First-principles data

high-pressure clinoenstatite (MgSiO3) in C2/c, -1.5% biaxial strain in the (001) plane
functional: HSE06+BSE
real part of the complex refractive index at 589 nm with excitonic effects: 1.722
lab value: unstrained MgSiO3 (enstatite): refractive index = 1.66 (at 589 nm, single listed value)